When a 2D form of ordered NbS<sub>1.5</sub>Te<sub>0.5</sub> is calculated with r²SCAN (remark: doubtful), the work function is 5.28 eV. We ran PBE on a 2D form of Mo<sub>2</sub>VS<sub>4</sub>Se<sub>2</sub> (remark: doubtful) and found that its work function is 5.42 eV.